DFT results

Formula  Symmetry  System  observed  Functional  Remark  Result
indium monoantimonide  P4/mmm  initialized in the P4/mmm phase  -  optB88-vdW  -  electronic DOS in a window of about ±0.2 eV centered on the Fermi energy 0.541 states/eV per atom; average Fermi velocity 8.882 10⁵ m/s
ordered K1.5Na1.5Bi  P-6m2  -  -  r2SCAN  -  lattice parameter a 5.839 angstrom; unit-cell parameter c 10.36 angstrom; mass density 3.280 g/cm3; avg. NN distance rNN 3.402 angstrom
Hf2CGe  Imm2  -  -  PBEsol  -  electronic DOS in a window of about ±0.2 eV centered on the Fermi energy 0.680 states/eV per atom; average Fermi velocity 3.441 10⁵ m/s
CaMg2Bi2  P-3m1  -  -  PET-OMat-S (machine-learned potential)  -  second-order elastic constant C44 20.94 GPa; ν_VRH 0.254; longitudinal wave velocity of the polycrystalline aggregate 3.361 km s⁻¹; shear sound speed (polycrystalline) 1.929 km s⁻¹; Debye temperature (elastic) 203.4 K
sodium yttrium sulfide  R-3m  -  -  GLLB-SC  -  me* 0.59 m_0
Sn3GeSe4  I4/mmm  -  -  r2SCAN  -  heat of formation -0.3 eV/atom
defect chalcopyrite mercury gallium sulfide  I-4  (001) biaxial strain, ε = +0.5%  unstrained HgGa2S4 (I-4): refractive index = 2.56 (at 1064 nm, in the basal plane, 298 K)  PBEsol  -  minimum optical phonon frequency ω_min at the Γ point (imaginary modes negative) 58.45 1/cm; mean high-frequency relative permittivity 6.898; static refractive index n(0) averaged over directions 2.626
AuBSe2  P3m1  -4.5% biaxial strain in the (0001) plane, other dimensions held  -  PBE+D3(BJ)  doubtful  average Fermi velocity 10.54 10⁵ m/s
ordered Hf0.75Zr0.25O2  P-4m2  -  -  PET-OMAD-S (machine-learned potential)  -  average volume per atom 11 Å³/atom
BaPbSn2S6  P4/mmm  -  -  PBEsol  -  heat of formation -0.6 eV/atom
ordered W0.5Mo0.5Te2  Pm  (001) biaxial strain, ε = -2%  -  PBE+D3(BJ)  -  average volume per atom 24 Å³/atom
silver antimony diselenide  P3m1  6 GPa  -  PBEsol  -  relative volume variation -10.86 %